Simulation summary

Calculations on In3AlSb4 (space group Amm2) with DFT-r2SCAN yield a calculated VBM–CBM gap of 0.44 eV. With HSE06+D3(BJ), we obtain for C<sub>20</sub>H<sub>8</sub>Cl<sub>4</sub>N<sub>2</sub> (space group P2<sub>1</sub>/c) (at a pressure of 3 GPa) a calculated VBM–CBM gap of 0.76 eV. Calculations on Ba2ZnMoO6 (space group Fm-3m) with DFT-HSE06 yield a calculated VBM–CBM gap of 3.74 eV. Calculations on ScU<sub>3</sub>Cu<sub>8</sub>Si<sub>8</sub> (space group I4mm) with HSE12s yield a calculated VBM–CBM gap of 0.00 eV. With r2SCANh, we obtain for Pb6STe5 (space group C2/m) a calculated VBM–CBM gap of 1.35 eV. Calculations on MnNi<sub>7</sub> (space group Fm-3m) (at a pressure of 8 GPa) with DFT-HSE06 yield a calculated VBM–CBM gap of 0.00 eV. With DFT-HSE06, we obtain for Pb<sub>2</sub>SiO<sub>4</sub> (space group Pmc2<sub>1</sub>) (at the lattice parameters of Pb<sub>2</sub>GeO<sub>4</sub>) a calculated VBM–CBM gap of 2.69 eV. Calculations on Ir<sub>2</sub>Si (space group I4/mmm) (at the lattice parameters of Pt<sub>2</sub>Si) with DFT-HSE06 yield a calculated VBM–CBM gap of 0.00 eV. Calculations on W<sub>5</sub>MoN<sub>6</sub> (space group P3m1) (ε<sub>biax</sub> = +1% in the (0001) plane) with PBEsol+DMFT yield a calculated VBM–CBM gap of 0.00 eV. Calculations on Cu<sub>2</sub>Ga<sub>2</sub>SeTe<sub>3</sub> (space group Cm) with r2SCANh yield a calculated VBM–CBM gap of 0.51 eV. Calculations on chalcopyrite CuBSe2 (space group I-42d) with DFT-HSE06 yield a calculated VBM–CBM gap of 2.41 eV. Calculations on Cd<sub>2</sub>Zn<sub>2</sub>Se<sub>3</sub>Te (space group C2) (ε<sub>biax</sub> = -1% in the (001) plane) with B1WC yield a calculated VBM–CBM gap of 1.62 eV. With DFT-HSE06, we obtain for GeIBr (space group C2/m) a calculated VBM–CBM gap of 2.73 eV. With DFT-PBEsol, we obtain for B<sub>5</sub>P<sub>2</sub>AsSb<sub>2</sub> (space group R3m) (R3m chemical order, 0% hetero-pairs) a calculated VBM–CBM gap of 0.25 eV. With DFT-HSE06, we obtain for Y<sub>3</sub>PbC (space group Pm-3m) (ε<sub>biax</sub> = +1.6% in the (110) plane) a calculated VBM–CBM gap of 0.00 eV. Calculations on CuAlSe2 (space group Fdd2) with PBEsol0 yield a calculated VBM–CBM gap of 2.87 eV. As measured, CuAlSe2 (chalcopyrite, I-42d) has a band gap of 2.67 eV (298 K). With HSE06+D3(BJ), we obtain for C12H16Cl2AuN4O2 (space group P-1) (+0.8% biaxial strain in the (001) plane) a calculated VBM–CBM gap of 0.00 eV. Calculations on Zr<sub>3</sub>Ru<sub>2</sub>Pt (space group P4/mmm) with DFT-HSE06 yield a calculated VBM–CBM gap of 0.00 eV. With DFT-HSE06, we obtain for RbInS<sub>2</sub> (space group R-3m) a calculated VBM–CBM gap of 2.94 eV. With DFT-r2SCAN, we obtain for AgSbS2 (space group Pnma) (+1% biaxial strain in the (010) plane, other dimensions held) a calculated VBM–CBM gap of 1.43 eV. In experiments on unstrained AgSbS2 (phase not stated), the band gap is 1.72 eV. Calculations on UNi<sub>4</sub>Zn (space group F-43m) with DFT-PBEsol yield a calculated VBM–CBM gap of 0.00 eV. With DFT (LDA), we obtain for CH<sub>6</sub>F<sub>6</sub>N<sub>3</sub>As (space group R-3m) (at a pressure of 1.5 GPa) a calculated VBM–CBM gap of 2.81 eV. Calculations on Nb<sub>2</sub>CSe<sub>2</sub> (space group R-3m) (starting from the C2/m structure) with HSE06+D3(BJ) yield a calculated VBM–CBM gap of 0.00 eV. Calculations on Ag<sub>3</sub>AlGa<sub>2</sub>S<sub>6</sub> (space group P31c) (+2.4% [11-20] uniaxial strain, lateral dimensions fixed) with DFT-HSE06 yield a calculated VBM–CBM gap of 2.03 eV. With PBE0-1/3, we obtain for Cr<sub>2</sub>Br<sub>7</sub>Cl (space group Cm) a calculated VBM–CBM gap of 2.75 eV. Calculations on MnPd<sub>2</sub>Al<sub>4</sub> (space group R-3m) with r2SCAN+rVV10 yield a calculated VBM–CBM gap of 0.00 eV. With HSE06+D3(BJ), we obtain for Ge<sub>3</sub>Cl<sub>8</sub> (space group F-43c) (at a pressure of 4 GPa) a calculated VBM–CBM gap of 5.03 eV. Calculations on CrSn<sub>2</sub> (space group P6<sub>2</sub>22) (ε<sub>biax</sub> = -0.75% in the (0001) plane) with optB88-vdW yield a calculated VBM–CBM gap of 0.00 eV. Calculations on Cs<sub>2</sub>ZrClBr<sub>5</sub> (space group I4mm) with DFT-PBEsol yield a calculated VBM–CBM gap of 2.69 eV. Calculations on TiMoZrS<sub>3</sub>Se<sub>3</sub> (space group R3) with rev-vdW-DF2 yield a calculated VBM–CBM gap of 0.00 eV. Calculations on Cs<sub>2</sub>AgGeBr<sub>5</sub>Cl (space group I4mm) with LAK yield a calculated VBM–CBM gap of 0.00 eV. Calculations on C<sub>9</sub>H<sub>5</sub>N (space group P-1) (at a pressure of 2 GPa) with SCC-DFTB+LJ (tight binding) yield a calculated VBM–CBM gap of 3.59 eV.